* rhombohedral Zr3O (R32): r2SCAN meta-GGA surface energy of the most stable facet and termination 1.72 J/m2, electron work function for the energetically most favorable surface orientation and termination 3.79 eV
* hexagonal ErNi2Al3 (P6/mmm), silicon in an interstitial position: r2SCAN meta-GGA (remark: 4f moments left out) binding energy Eb of one inserted Si atom -0.72 eV, effective volume of one added silicon atom 13.4 Å^3, net cell magnetic moment change ΔM for one added Si atom 0.00 Bohr magnetons
* orthorhombic ZrTi3N4 (Cmmm), compare: mixture: BEEF-vdW against the same mixture relaxed again BEEF-vdW energy relative to the mixture of competing phases 45 meV atom⁻¹
* La2O2Se (P-3m1): HSE06 hybrid DFT E_form -3.27 eV atom⁻¹
* rhombohedral Li6Mg (R-3): r2SCAN+rVV10 V/N 20.8 Å^3/atom
* trigonal Co2AlGe2 (P-3m1): r2SCAN meta-GGA calculated density 7.29 g/cm³, energy above the convex hull of competing phases 82 meV atom⁻¹, cohesive energy per atom 4.32 eV atom⁻¹, N(EF) 0.34 per eV per atom
* orthorhombic Ce3B2N4 (Immm), (0 0 1)-oriented surface: r2SCAN meta-GGA surface energy per unit area 1.49 J/m2
* Ca2Ge3O8 (C2/m), (31-1) surface: r2SCAN meta-GGA surface energy per unit area 0.82 J/m2